compound	symmetry	functional	result
Ca2Ni4SnGe3	P-4m2	r²SCAN	principal EFG component Vzz at the Ca site 0.88 ×10²¹ V/m²; calcium electric field gradient (EFG) asymmetry parameter 0.28; modulus of the calcium nuclear quadrupole coupling e²Qq/h 0.870 MHz; highest nuclear quadrupole resonance frequency of calcium 0.185 MHz; principal EFG component Vzz at the Sn site -16.6 ×10²¹ V/m²; tin electric field gradient (EFG) asymmetry parameter 0.00
Ba₂Zn₁₇	R-3m	r²SCAN	unscreened free-carrier plasma energy ħω_p 3.77 eV; lowest volume plasmon energy Ep 11.26 eV; −Re(ε)/Im(ε) at a wavelength of 633 nm 0.47; total solar absorptance of an opaque surface 28 %; VLT (10 nm film) 13 %; spectral extent of optical hyperbolicity 0.00 eV
Mn₃AlC₂	P6₃/mmc	r²SCAN	Mn–C nearest-neighbor distance 1.93 Å; Mn–Al nearest-neighbor distance 2.70 Å
ordered Cs₁.₅Rb₀.₅TeO₄	P-3m1	r²SCAN	mean Bader atomic volume of cesium 37.1 Å³; mean Bader atomic volume of rubidium 24.8 Å³; mean Bader atomic volume of tellurium 13.2 Å³; mean Bader atomic volume of oxygen 20.3 Å³
LaMgPt2Al	I-4m2	r²SCAN	Im ε_inter at ħω = 3 eV 11; Im ε_inter at ħω = 5 eV 6.8
LaRuGa	Pnma	r²SCAN	Im ε_inter at ħω = 0.5 eV 57; Im ε_inter at ħω = 0.75 eV 49; Im ε_inter at ħω = 1 eV 49; Im ε_inter at ħω = 1.25 eV 45; Im ε_inter at ħω = 1.5 eV 36; Im ε_inter at ħω = 2 eV 24
TlZnBr₃	P1	r²SCAN+rVV10 shifted to the HSE06 gap	direct-transition absorption onset at α = 1 × 10⁴ cm⁻¹ 4.55 eV; calculated optical absorption onset relative to Eg 0.08 eV; direct-transition absorption onset at α = 10 × 10⁴ cm⁻¹ 4.86 eV; α at 589 nm (direct transitions only) 0.00 per μm; ideal PCE at 0.5 μm absorber thickness (direct transitions only) 0.0 %
ScH₂Cl₃	P6₃/mmc	r²SCAN+rVV10	me* (∥ ab) 3.4 m_e; effective mass of electrons along the crystallographic c axis 0.62 m_e
RbLiMgBr₄	P2₁/m	r²SCAN+rVV10	b-axis hole effective mass 0.60 m_e; m* of holes at 2° from the a-axis 7.4 m_e; mh* (2° from c*) 43 m_e
NdIrP	I41md	r²SCAN	L* (CIELAB colour) 75; CIELAB red-green coordinate a* -2; yellowness (b*) 2; colour coordinate C* (CIELAB) 3
NaBiGeO4	Pnma	r²SCAN	average Bader charge of Na 0.88 e; average Bader charge of Bi 2.01 e; average Bader charge of Ge 2.38 e; average Bader charge of O -1.32 e
BaGa2Te4	Cccm	r²SCAN+rVV10	ΔEf -0.93 eV/atom